DFT results

According to HSE06, LaAgSeTe (space group R-3m) has a theoretical smallest direct gap of 2.291 eV.
At the HSE06 level, a neutral carbon vacancy in Sn2Si5C (space group Pm, No. 6) (32-atom supercell, referenced to the pure elements) (remark: doubtful: it includes the strain energy of another functional's geometry) shows an E_f of -4.11 eV.